| formula | case | functional | remark | result |
|---|---|---|---|---|
| short-circuited MoN(0001)/ZrO2(001)/MoN(0001) capacitor with a polar Pca2_1 film and N-terminated electrodes | 8 cation planes thick, NiAs-type MoN strained to fit the film, abrupt single-domain model, polarization counted from cubic fluorite | TASK on r2SCAN+rVV10 geometries | not checked against measurements; the electrode is strained by up to 7.6%; an electrode reconstructed | out-of-plane electric field Ez inside the film (negative if antiparallel to P) 9.5 MV/cm |
| (001)-oriented ferroelectric Hf0.5Zr0.5O2 film (Pca2_1) sandwiched between short-circuited NbN(001) electrodes | 8 cation planes thick, ordered alloy, rock-salt NbN strained to fit the film, abrupt single-domain model, polarization counted from cubic fluorite | PBEsol on r2SCAN+rVV10 geometries | not checked against measurements; the electrode is strained by up to 6.6%; the film became distorted at an interface | out-of-plane electric field Ez inside the film (negative if antiparallel to P) -4.0 MV/cm |
| wurtzite-phase AlN(0001) capacitor with VO2-terminated SrVO3(001) top and bottom electrodes shorted together | 8 cation planes thick, cubic perovskite SrVO3 strained to fit the film, abrupt single-domain model | RPBE on r2SCAN+rVV10 geometries | not checked against measurements; an electrode reconstructed; sensitive to spin | out-of-plane electric field Ez inside the film (negative if antiparallel to P) -9.0 MV/cm |
| orthorhombic (Pca2_1) Hf0.5Zr0.5O2(001) ferroelectric capacitor with W(110) electrodes at zero bias | 8 cation planes thick, ordered alloy, bcc W strained to fit the film, abrupt single-domain model, polarization counted from cubic fluorite, with 1/2 O removed and 1/2 N added for each outermost cation at its top interface, polarized away from the top interface | RPBE on r2SCAN+rVV10 geometries | not checked against measurements | out-of-plane electric field Ez inside the film (negative if antiparallel to P) 1.2 MV/cm |
| shorted metal-insulator-metal capacitor with MoSi2(110) electrodes and a wurtzite GaN(0001) dielectric | 8 cation planes thick, tetragonal MoSi2 strained to fit the film, single domain | RPBE on r2SCAN+rVV10 geometries | not checked against measurements; the electrode is strained by up to 5.8%; an electrode reconstructed; an interface reacted | out-of-plane electric field Ez inside the film (negative if antiparallel to P) 3.2 MV/cm |
| wurtzite-phase AlN(0001) capacitor with SrO-terminated SrIrO3(001) top and bottom electrodes shorted together | 8 cation planes thick, cubic perovskite SrIrO3 strained to fit the film, abrupt single-domain model | LDA on r2SCAN+rVV10 geometries | not checked against measurements; an electrode reconstructed; carriers spilled into the film in r2SCAN+rVV10, so barriers and fields reflect a pinned band edge, not the interface | out-of-plane electric field Ez inside the film (negative if antiparallel to P) -16.1 MV/cm |
| wurtzite-structured GaN(0001) thin film with boron-terminated TiB2(0001) top and bottom electrodes shorted together | 8 cation planes thick, AlB2-type TiB2 strained to fit the film, abrupt single-domain model | RPBE on r2SCAN+rVV10 geometries | not checked against measurements; the electrode is strained by up to 5.2%; carriers spilled into the film in r2SCAN+rVV10, so barriers and fields reflect a pinned band edge, not the interface | out-of-plane electric field Ez inside the film (negative if antiparallel to P) 7.5 MV/cm |
| short-circuited TiN(111)/Hf0.5Zr0.5O2(001)/TiN(111) capacitor with a polar Pca2_1 film and Ti-terminated electrodes | 8 cation planes thick, ordered alloy, rock-salt TiN strained to fit the film, abrupt single-domain model, polarization counted from cubic fluorite, with 1/6 O added for each outermost cation at its top interface, polarized away from the top interface | RPBE on r2SCAN+rVV10 geometries | not checked against measurements; the film became distorted at an interface | out-of-plane electric field Ez inside the film (negative if antiparallel to P) -1.3 MV/cm |
| orthorhombic (Pca2_1) Hf0.5Zr0.5O2(111) ferroelectric capacitor with Ru(0001) electrodes at zero bias | 6 cation planes thick, ordered alloy, hcp Ru strained to fit the film, abrupt single-domain model, polarization counted from cubic fluorite, with La in place of all the outermost cations and 1/2 O removed for each outermost cation at its top interface, polarized toward the top interface | PBEsol on r2SCAN+rVV10 geometries | not checked against measurements | out-of-plane electric field Ez inside the film (negative if antiparallel to P) 2.9 MV/cm |
| short-circuited Mo(110)/ZrO2(100)/Mo(110) capacitor with a tetragonal (P42/nmc) film | 8 cation planes thick, clamped to the polar phase's lattice, pseudocubic indices, fourfold axis in the plane along the polar phase's long axis, bcc Mo strained to fit the film, abrupt single-domain model | TASK on r2SCAN+rVV10 geometries | not checked against measurements | magnitude of the film's internal electric field along the surface normal 0.0 MV/cm |
| shorted metal-insulator-metal capacitor with RhAl(110) electrodes and a wurtzite GaN(0001) dielectric | 8 cation planes thick, CsCl-type RhAl strained to fit the film, abrupt single-domain model | r2SCAN+rVV10 | not checked against measurements; the electrode is strained by up to 7.4% | out-of-plane electric field Ez inside the film (negative if antiparallel to P) 4.3 MV/cm |
| short-circuited metal-insulator-metal stack (metal: Al(111), insulator: wurtzite Al0.67Sc0.33N(0001)) | 8 cation planes thick, ordered alloy with zigzag chains of the rarer cation, fcc Al strained to fit the film, abrupt single-domain model, with 1/3 N removed and 1/3 O added for each outermost cation at its top interface, polarized toward the top interface | LDA on r2SCAN+rVV10 geometries | not checked against measurements; an electrode reconstructed; a band edge may be pinned at the Fermi level | out-of-plane electric field Ez inside the film (negative if antiparallel to P) -2.6 MV/cm |
| wurtzite AlN(0001) film sandwiched between V-terminated VN(111) electrodes under short-circuit conditions | 8 cation planes thick, rock-salt VN strained to fit the film, abrupt single-domain model | PBEsol on r2SCAN+rVV10 geometries | not checked against measurements; the electrode is strained by up to 5.6%; an electrode reconstructed | out-of-plane electric field Ez inside the film (negative if antiparallel to P) 7.0 MV/cm |
| a shorted capacitor of wurtzite GaN (0001) between RuAl(110) electrodes | 8 cation planes thick, CsCl-type RuAl strained to fit the film, abrupt single-domain model | RPBE on r2SCAN+rVV10 geometries | not checked against measurements; the electrode is strained by up to 7.6% | out-of-plane electric field Ez inside the film (negative if antiparallel to P) 2.1 MV/cm |
| orthorhombic (Pca2_1) HfO2(001) ferroelectric capacitor with Au(111) electrodes at zero bias | 8 cation planes thick, fcc Au strained to fit the film, abrupt single-domain model, polarization counted from cubic fluorite | TASK on r2SCAN+rVV10 geometries | not checked against measurements; an electrode reconstructed | out-of-plane electric field Ez inside the film (negative if antiparallel to P) 0.1 MV/cm |
| short-circuited WN(0001)/ZrO2(001)/WN(0001) capacitor with a polar Pca2_1 film and W-terminated electrodes | 8 cation planes thick, NiAs-type WN strained to fit the film, abrupt single-domain model, polarization counted from cubic fluorite | LDA on r2SCAN+rVV10 geometries | not checked against measurements; the electrode is strained by up to 6.8% | out-of-plane electric field Ez inside the film (negative if antiparallel to P) -0.2 MV/cm |
| wurtzite-structured GaN(0001) thin film with nitrogen-terminated MoN(0001) top and bottom electrodes shorted together | 8 cation planes thick, NiAs-type MoN strained to fit the film, abrupt single-domain model | r2SCAN+rVV10 | not checked against measurements; an electrode reconstructed; carriers spilled into the film in r2SCAN+rVV10, so barriers and fields reflect a pinned band edge, not the interface | out-of-plane electric field Ez inside the film (negative if antiparallel to P) 13.1 MV/cm |
| wurtzite Al0.67Sc0.33N(0001) film sandwiched between Al-terminated CoAl(001) electrodes under short-circuit conditions | 8 cation planes thick, ordered alloy with zigzag chains of the rarer cation, CsCl-type CoAl strained to fit the film, abrupt single-domain model | r2SCAN+rVV10 | not checked against measurements; sensitive to spin | out-of-plane electric field Ez inside the film (negative if antiparallel to P) 5.2 MV/cm |
| tetragonal-phase (P4mm) PbTiO3(001) with RuO2-terminated SrRuO3(001) top and bottom contacts shorted together | 13 cation planes thick, ending in PbO, cubic perovskite SrRuO3 strained to fit the film, abrupt single-domain model | PBEsol on r2SCAN+rVV10 geometries | not checked against measurements; a band edge is near the Fermi level in r2SCAN+rVV10, so carriers may spill into the film | out-of-plane electric field Ez inside the film (negative if antiparallel to P) -4.0 MV/cm |
| short-circuited metal-insulator-metal stack (metal: Pt(111), insulator: wurtzite Al0.67Sc0.33N(0001)) | 8 cation planes thick, ordered alloy with zigzag chains of the rarer cation, fcc Pt strained to fit the film, abrupt single-domain model, with 1/3 N removed and 1/3 O added for each outermost cation at its top interface, polarized toward the top interface | LDA on r2SCAN+rVV10 geometries | not checked against measurements | out-of-plane electric field Ez inside the film (negative if antiparallel to P) -1.8 MV/cm |
| short-circuited TaC(111)/HfO2(001)/TaC(111) capacitor with a polar Pca2_1 film and C-terminated electrodes | 8 cation planes thick, rock-salt TaC strained to fit the film, single domain, polarization counted from cubic fluorite | LDA on r2SCAN+rVV10 geometries | not checked against measurements; an electrode reconstructed; an interface reacted | out-of-plane electric field Ez inside the film (negative if antiparallel to P) 2.3 MV/cm |
| BaTiO3(001) thin-film capacitor (polar tetragonal P4mm phase) with O-terminated RuO2(110) electrodes at zero bias (short circuit) | 11 cation planes thick, ending in BaO, rutile RuO2 strained to fit the film, single domain | LDA on r2SCAN+rVV10 geometries | not checked against measurements; an interface reacted; sensitive to spin | out-of-plane electric field Ez inside the film (negative if antiparallel to P) -0.3 MV/cm |
| (001)-oriented ferroelectric BaTiO3 film (P4mm) sandwiched between short-circuited cobalt-terminated CoAl(001) electrodes | 16 cation planes thick, ending in TiO2 below and BaO above, CsCl-type CoAl strained to fit the film, abrupt single-domain model, polarized toward the top interface | RPBE on r2SCAN+rVV10 geometries | not checked against measurements; carriers spilled into the film in r2SCAN+rVV10, so barriers and fields reflect a pinned band edge, not the interface | out-of-plane electric field Ez inside the film (negative if antiparallel to P) -2.0 MV/cm |
| wurtzite AlN(0001) film sandwiched between Ni-terminated NiSi2(001) electrodes under short-circuit conditions | 8 cation planes thick, fluorite-type NiSi2 strained to fit the film, abrupt single-domain model | RPBE on r2SCAN+rVV10 geometries | not checked against measurements; an electrode reconstructed | out-of-plane electric field Ez inside the film (negative if antiparallel to P) -3.9 MV/cm |
| wurtzite GaN(0001) film sandwiched between O-terminated RuO2(101) electrodes under short-circuit conditions | 8 cation planes thick, rutile RuO2 strained to fit the film, single domain | r2SCAN+rVV10 | not checked against measurements; the electrode is strained by up to 5.2%; an electrode reconstructed; an interface reacted | out-of-plane electric field Ez inside the film (negative if antiparallel to P) -4.4 MV/cm |
| tetragonal-phase (P4mm) BaTiO3(001) with SrO-terminated SrRuO3(001) top and bottom contacts shorted together | 17 cation planes thick, ending in TiO2, cubic perovskite SrRuO3 strained to fit the film, abrupt single-domain model, with Al in place of all the outermost cations at its top interface, polarized toward the top interface | LDA on r2SCAN+rVV10 geometries | not checked against measurements; sensitive to spin | out-of-plane electric field Ez inside the film (negative if antiparallel to P) -0.1 MV/cm |
| shorted Hf0.5Zr0.5O2-based FeCAP (Pca21 phase, (111) orientation) with Al(111) electrodes | 6 cation planes thick, ordered alloy, fcc Al strained to fit the film, abrupt single-domain model, polarization counted from cubic fluorite | RPBE on r2SCAN+rVV10 geometries | not checked against measurements | out-of-plane electric field Ez inside the film (negative if antiparallel to P) 0.5 MV/cm |
| (001)-oriented ferroelectric PbTiO3 film (P4mm) sandwiched between short-circuited iridium-terminated IrAl(001) electrodes | 16 cation planes thick, ending in TiO2 below and PbO above, CsCl-type IrAl strained to fit the film, abrupt single-domain model, polarized away from the top interface | RPBE on r2SCAN+rVV10 geometries | not checked against measurements; the electrode is strained by up to 8.3%; carriers spilled into the film in r2SCAN+rVV10, so barriers and fields reflect a pinned band edge, not the interface | out-of-plane electric field Ez inside the film (negative if antiparallel to P) -2.6 MV/cm |
| capacitor stack at 0 V (film: wurtzite Al0.67Sc0.33N (0001), both electrodes: Ru (0001)) | 6 cation planes thick, ordered alloy with zigzag chains of the rarer cation, hcp Ru strained to fit the film, abrupt single-domain model | RPBE on r2SCAN+rVV10 geometries | not checked against measurements; the film is so thin that its interfaces distort its middle | out-of-plane electric field Ez inside the film (negative if antiparallel to P) 3.9 MV/cm |
| wurtzite AlN(0001) film sandwiched between O-terminated RuO2(100) electrodes under short-circuit conditions | 8 cation planes thick, rutile RuO2 strained to fit the film, single domain | TASK on r2SCAN+rVV10 geometries | not checked against measurements; an electrode reconstructed; an interface reacted | out-of-plane electric field Ez inside the film (negative if antiparallel to P) -9.5 MV/cm |
| shorted capacitor of monoclinic (P21/c) ZrO2 (001) between Ti-ended TiN(111) electrodes | 8 cation planes thick, clamped to the polar phase's lattice, twofold axis a along the polar phase's long axis, rock-salt TiN strained to fit the film, abrupt single-domain model | r2SCAN+rVV10 | not checked against measurements | magnitude of the film's internal electric field along the surface normal 0.0 MV/cm |
| orthorhombic (Pca2_1) Hf0.5Zr0.5O2(001) ferroelectric capacitor with Mo(110) electrodes at zero bias | 8 cation planes thick, ordered alloy, bcc Mo strained to fit the film, abrupt single-domain model, polarization counted from cubic fluorite, with Ti in place of all the outermost cations at its top interface, polarized toward the top interface | r2SCAN+rVV10 | not checked against measurements | out-of-plane electric field Ez inside the film (negative if antiparallel to P) 1.3 MV/cm |